First-principles data

NiCN2 [R-3m], -4.5% biaxial strain in the (0001) plane
functional: evGW0@r²SCAN
computed E_gap: 3.06 eV